ωB97X-D3(BJ) run on gaseous V(NH2)⁻, quartet, anion of: amidovanadium finished: distance between V and N = 1.931 angstrom
PBE0-D3(BJ) run on gaseous [V(NMe2)4]2 (remark: a ground state's spin is unsure) finished: distance from the central V to the ligand N atom = 1.860 angstrom, q(V) of the central atom, IAO = 1.28 e, Bader partial charge on the V centre = 1.95 e, central atom–central atom distance = 6.230 angstrom